Computed values

At the HSE06-D3(BJ)//r2SCAN+rVV10 level, the reaction Si-O-H* + InMe3 → Si-O-InMe2* + CH4 (next cycle's ligand exchange; following O-H* + SiCl4 → O-SiCl3* + HCl and then O-SiCl3* + H2O → O-SiCl2(OH)* + HCl and then O-SiCl2(OH)* + H2O → O-SiCl(OH)2* + HCl and then O-SiCl(OH)2* + H2O → O-Si(OH)3* + HCl; the grafted Si is bonded to one O of the surface) on α-cristobalite SiO2(101) surface with 4.9 single silanol groups/nm² (1.63 nm² cell) (remark: not checked against measurements) shows a reactant Ead (negative for exothermic adsorption) of -0.90 eV, a reaction energy from separated reactants to separated products of -1.53 eV, an overall reaction energy at the most favourable site found (isolated reactants → isolated products) of -1.76 eV, a reaction energy from isolated reactants to adsorbed products (before desorption) of -1.68 eV and a gaseous product desorption energy of 0.15 eV.
At the r2SCAN+rVV10 level, the reaction GeCl2(g) + Cl* → GeCl3* (insertion in a surface bond) at a surface Ge atom on Cl-covered Ge(110) (1.36 nm² cell) (remark: not checked against measurements; includes the strain of a crowded layer) shows a pre-reaction adsorption energy, negative when bound of -0.46 eV and an energy change on going from the separated reactants to the product of 0.52 eV.